1. Ba4Ga4AlSi3 (I-42m, no. 121): vdW-DF2 (remark: doubtful: it includes the strain energy of another functional's geometry) mixing energy relative to BaGaAl and BaGaSi in the P4/nmm structure 11.10 meV atom⁻¹
2. Ba4Ga4Al3Si (I-42m): MS0 (remark: doubtful: it includes the strain energy of another functional's geometry) mixing energy relative to BaGaAl and BaGaSi in the P4/nmm structure 16.85 meV atom⁻¹